Formula & Symmetry & observed & Functional & Result \\
\hline
AlFe$_{3}$Zr$_{2}$ & #166 & - & DFT (r2SCAN) & Bader partial charge averaged over Zr sites 1.23 e; Bader partial charge averaged over Fe sites -1.02 e; Bader partial charge averaged over Al sites 0.61 e \\
CeCmZr2O7 & Imma & - & r2SCAN+U & number of electrons in occupied 5f states per curium atom 7.1; center of gravity of occupied Cm 5f states relative to the valence band edge E$_{v}$ -2.93 eV; Zr 4d orbital occupancy per atom 1.7; occupied Zr 4d band center relative to the valence band maximum -5.41 eV; O 2p orbital occupancy per atom 4.9; occupied O 2p band center relative to the valence band maximum -4.40 eV \\
RuWTaTi & #99 & - & DFT (r2SCAN) & Ti 3d orbital occupancy per atom 2.8; occupied Ti 3d band center relative to the Fermi level -1.90 eV; Ta 5d orbital occupancy per atom 3.9; occupied Ta 5d band center relative to the Fermi level -2.81 eV; W 5d orbital occupancy per atom 5.1; occupied W 5d band center relative to the Fermi level -2.13 eV \\
PtNiCa & #74 & - & DFT (r2SCAN) & total DOS at the Fermi energy calculated with SOC 0.89 per eV per atom; E$_{coh}$ (SOC) 4.58 eV per atom \\
ZnNa$_{4}$TeO$_{6}$ & #5 & - & DFT (r2SCAN) & energy above the convex hull 0.0 meV atom⁻¹; cohesive energy 3.79 eV per atom; calculated density 4.60 g/cm^3; ΔH$_{f}$ (incl. SOC) -1.693 eV per atom \\
K$_{2}$N$_{2}$SO$_{5}$ & #62 & - & hybrid DFT (HSE06) & computed minimum direct band gap 4.60 eV; bandgap calculated with spin–orbit coupling (SOC) 4.60 eV \\
CrLi$_{4}$O$_{5}$ & #15 & - & DFT (r2SCAN) & minimum Cr–O interatomic distance 1.71 Å; minimum Li–O interatomic distance 1.92 Å \\
Cu$_{2}$Ni$_{2}$Co & #164 & - & DFT (r2SCAN) & bulk elastic modulus 196 GPa \\
Al$_{6}$Cu$_{6}$Sr & #71 & - & DFT (r2SCAN) & V$_{zz}$ at the Sr nucleus -1.23 ×10²¹ V/m²; η of the EFG at Sr 0.44; modulus of the strontium nuclear quadrupole coupling e²Qq/h 9.10 MHz; maximum strontium nuclear quadrupole resonance (NQR) frequency 1.49 MHz \\
Ga$_{3}$ZnNi$_{3}$ & #230 & density 8.01 g/cm³ (Ga4Ni3 type, X-ray diffraction) & DFT (r2SCAN) & elastic shear modulus 75.6 GPa; Young's modulus 195 GPa; Poisson ratio (ν) 0.29; calculated density 8.25 g/cm^3; B 152 GPa; universal anisotropy factor A$_{U}$ 0.23 \\
BaSr6Mg2 & C2/m & - & DFT (r2SCAN) & bulk elastic modulus 13 GPa \\
TaCuF$_{6}$ & #12 & - & r2SCAN+rVV10 & electron mass 2° off the [10$\bar{1}$] direction 2.9 m₀; effective mass of electrons along the crystallographic b axis 8.1 m₀; electron mass 7° off the [101] direction 12 m₀ \\